| Formula | Symmetry | Case | Theory | Remark | Result | experimental value |
|---|---|---|---|---|---|---|
| graphite (C) | P6_3/mmc, No. 194 | - | r²SCAN+rVV10 | doubtful: the k-mesh, or the interpolation on it, may be too coarse | cell length c 6.627 Å | a = 2.461, c = 6.703 Å (graphite) |
| rhombohedral NbSn2S6 | R-3, No. 148 | free-standing 2D crystal, 1 layer thick | HSE06+D3(BJ) | doubtful: it includes the strain energy of another functional's geometry | formation enthalpy -0.60 eV per atom | - |
| monoclinic HfTi3N4 | C2/m, No. 12 | - | r²SCAN | - | unit cell dimension a 10.12 Å; b-axis length 3.059 Å; cell length c 10.58 Å | - |
| tetragonal Ba2LaRh | P4/nmm, No. 129 | - | r²SCAN+rVV10 | - | cell volume per atom 42.3 Å³ per atom | - |
| 2H-YCuO2 | - | Hg incorporated on the Cu sublattice (Hg_{Cu}), 1 of 8 replaced | r²SCAN | - | total spin magnetic moment of the cell 1 Bohr magnetons; maximum spin magnetic moment on a single atom 0.197 Bohr magnetons | - |
| cubic TaIrSi | F-43m, No. 216 | Ru incorporated on the Ir sublattice (Ru_{Ir}), 1 of 16 replaced | LDA | doubtful: it includes the strain energy of another functional's geometry | substitution energy E_sub 1.46 eV | - |
| monoclinic Ga5P3As2 | C2, No. 5 | (1 0 0)-oriented surface, 17.5 Å thick film | HSE06@PBE | - | electron affinity χ 3.41 eV | - |
| orthorhombic La2ScTaO7 | Imma, No. 74 | - | r²SCAN | - | unit cell dimension a 7.511 Å; b-axis length 7.590 Å; cell length c 10.67 Å | - |
| rhombohedral Mg3Zr2 | R-3m, No. 166 | Cd incorporated on the Mg sublattice (Cd_{Mg}) (next to 9 Mg and 3 Zr), doped with 16.7% cadmium | optB86b-vdW | - | electronic density of states near the Fermi level (within about 0.4 eV) 0.770 states/eV per atom | - |
| SrY2F8 | C2 | (001) surface, 5.1 Å film | HSE12 | - | calculated VBM–CBM gap 9.12 eV | - |
| orthorhombic Sc2S3 | Fddd, No. 70 | Pt incorporated on the Sc sublattice (Pt_{Sc}) (site 1 of 2), 1 of 16 replaced | HISS | - | calculated largest spacing between adjacent energy levels near the Fermi level 1.322 eV; calculated energy separation between the highest filled and lowest empty states 1.322 eV; total spin magnetic moment of the cell 1 Bohr magnetons; maximum spin magnetic moment on a single atom 0.484 Bohr magnetons | undoped Sc2S3 (Fddd): band gap 2.8 eV |
| SrMgZnGe2 | I-4m2 | (100) surface, 4.4 Å film | r²SCAN | - | E_surf 0.84 J m-2 | - |
| Hg3ZnTe4 | R3m | (11-20) surface, 4.5 Å film | PBEsol+D3 | - | electron affinity χ 3.28 eV | - |
| orthorhombic Cu2HgSnS4 | Pmn2_1, No. 31 | As incorporated on the S sublattice (As_{S}) (site 3 of 3), doped with 6.25% arsenic | r²SCAN | - | calculated energy separation between the highest filled and lowest empty states 0.000 eV | - |
| monoclinic Cd2ZnTe3 | Cc, No. 9 | As incorporated on the Te sublattice (As_{Te}) (site 2 of 3), 1 of 18 replaced | PET-MAD-S 1.6 (machine-learned potential) | - | substitution energy E_sub 1.06 eV | - |
| tetragonal Ta3W2Ru | P4/mmm, No. 123 | (1 1 0)-oriented surface, 9.0 Å thick film | GGA-PBEsol | - | WF 4.76 eV | - |
| tetragonal scheelite BiVO4 | - | Ni incorporated on the Bi sublattice (Ni_{Bi}), 1 of 4 replaced | GGA-PBEsol | - | substitution energy E_sub 4.25 eV | - |
| tetragonal W4Mo5 | I4/mmm, No. 139 | Cr incorporated on the W sublattice (Cr_{W}), 1 of 12 replaced | v2-sregTM | - | electronic density of states near the Fermi level (within about 0.4 eV) 0.599 states/eV per atom | - |
| trigonal Cd4Zn2S3Te3 | P3m1, No. 156 | neutral Cd interstitial (Cd_{i}), 36-atom supercell | N12-SX | - | calculated largest spacing between adjacent energy levels near the Fermi level 0.844 eV; calculated energy separation between the highest filled and lowest empty states 0.844 eV | - |
| orthorhombic Co3PdNi4 | Pmm2, No. 25 | Au incorporated on the Pd sublattice (Au_{Pd}), 1 of 4 replaced | GGA-PBEsol | - | electronic density of states near the Fermi level (within about 0.4 eV) 1.201 states/eV per atom; spin polarization near the Fermi level -65.50 %; total spin magnetic moment of the cell 31.44 Bohr magnetons; maximum spin magnetic moment on a single atom 1.790 Bohr magnetons | - |
| monoclinic Rh4Co | C2/m, No. 12 | - | GGA-PBEsol | - | shortest interatomic distance 2.590 Å | - |
| Y2PtSi3 | Fmmm | - | r²SCAN | - | electronic density of states near the Fermi level (within about 0.4 eV) 0.332 states/eV per atom | - |
| tetragonal Ta5Ru | P4/mmm, No. 123 | Pd incorporated on the Ru sublattice (Pd_{Ru}), 1 of 4 replaced | r²SCAN | - | electronic density of states near the Fermi level (within about 0.4 eV) 0.772 states/eV per atom | - |
| rhombohedral IrCo2AgAl4 | R-3m, No. 166 | - | r²SCAN | - | calculated VBM–CBM gap 0.00 eV | - |
| cubic TiCu2 | Fd-3m, No. 227 | Mn incorporated on the Cu sublattice (Mn_{Cu}), 1 of 16 replaced | HISS | - | electronic density of states near the Fermi level (within about 0.4 eV) 0.378 states/eV per atom; spin polarization near the Fermi level -2.35 %; maximum spin magnetic moment on a single atom 4.418 Bohr magnetons | - |
| hexagonal HfMoS2Te2 | P-6m2, No. 187 | - | HSE | - | electronic density of states near the Fermi level (within about 0.4 eV) 0.391 states/eV per atom | - |
| layered perovskite K2ZnF4 | - | O incorporated on the F sublattice (O_{F}) (6-fold site), 1 of 20 replaced | SevenNet-l3i5 (machine-learned potential) | - | substitution energy E_sub 3.87 eV | - |
| hexagonal Rb6HgS4 | P6_3mc, No. 186 | P incorporated on the S sublattice (P_{S}) (8-fold site), 1 of 16 replaced | LDA | doubtful: it includes the strain energy of another functional's geometry | substitution energy E_sub 3.33 eV | - |
| rhombohedral Co3Cu4 | R3m, No. 160 | (11-20)-oriented surface, 3.7 Å thick film | r²SCAN | - | electronic density of states near the Fermi level (within about 0.2 eV) 0.462 states/eV per atom; maximum spin magnetic moment on a single atom 2.088 Bohr magnetons | - |
| K4Li2AsSb | Amm2 | - | GGA-PBEsol | - | incompressibility 16 GPa | - |
| Y4ScSb5 | I4/m | (100) surface, 9.6 Å film | r²SCAN | doubtful: the gap is so narrow that the bands may be crossed or inverted | calculated direct band gap 0.410 eV | - |
| tetragonal MnFe3N4 | I-42m, No. 121 | Cu incorporated on the Mn sublattice (Cu_{Mn}), 1 of 4 replaced | r²SCAN | - | unit cell dimension a 4.239 Å; cell length c 8.320 Å; average bond length at the dopant site (4 nearest neighbors) 1.947 Å; volumetric strain based on volume per atom 0.642 % | - |